## CdSn3Te4 (space group P4/mmm), Cu substituting for Sn (site 1 of 2), 1 in 12
DFT-LDA results
remark: doubtful: it includes the strain energy of another functional's geometry
substitution energy E_sub: 1.2 eV